Computed values

Q: What does HSE06 give for the (010) surface of CuBeGaSe3 [Cm] (ending in CuBeGaSe3 over CuBeGaSe3, from the bulk band edges)?
A: The ionization potential is 5.38 eV.

Task: estimate the r2SCAN+U result for a (021)-oriented V2SrO5 surface [Pmmn] (terminated by O over O and V).
Answer: on-site magnetic moment μ of the outermost V atoms 0.01 μ_B

Q: What does r²SCAN give for a (110)-oriented cubic Laves phase Pd2Ca surface (terminated by half a layer of Pd over CaPd)?
A: The specific surface energy is 1.31 J/m².

Task: estimate the r2SCAN+rVV10 result for a (001)-oriented InMg2AgTe4 surface [I-42m] (terminated by half a layer of Mg over 2 Te).
Answer: occupied surface-state energy referenced to the valence band top 0.40 eV and scalar surface stress ½ Tr f (positive if tensile) 0.0 N/m